Computed values

formula  space group  case  method  result  experimental value
BaMnP2O7  P-1, no. 2  -  r2SCAN  average volume per atom 13.2 Å³ per atom  -
CaBiSbO6  P312  -  HSE06  electron effective mass 0.43 mₑ  -
TiNb2B2  P4/mbm, no. 127  -  MACE-MPA-0 (machine-learned potential)  elastic modulus C44 184.1 GPa; VRH Poisson's ratio 0.246; polycrystalline longitudinal sound velocity 8.160 km/s; shear sound speed (polycrystalline) 4.736 km/s; θD from elastic constants 677.8 K  -
Cd8Te3Se4S  P3m1, no. 156  -  PET-OMAD-S+D3(BJ) (machine-learned potential)  G_Hill 12.89 GPa; E_VRH 35.71 GPa; elastic modulus C11 69.70 GPa; elastic modulus C12 46.70 GPa; elastic modulus C13 38.09 GPa; elastic modulus C33 82.45 GPa  -
1T-PtS2  P-3m1, no. 164  -  r2SCAN+D3(BJ)  a-axis length 3.552 Å; c-axis lattice parameter 5.089 Å  a = 3.543, c = 5.039 Å (Cd(OH)2 type, 293 K, X-ray powder diffraction)
ordered Hf0.5Ti1.5Mn  P4/mmm, no. 123  -  PET-OMat-S (machine-learned potential)  lowest zone-center optical phonon frequency (negative if imaginary) 56.45 cm^-1  -
ordered Hf0.5Zr2.5C2(1 0 0) surface  C2/m, no. 12  13.9 Å film  PBEsol  WF 3.25 eV  -
LaIrAl2  R3m  (11-20) surface, 10.9 Å film  MACE-MPA-0 (machine-learned potential)  surface energy 1.15 J m-2  -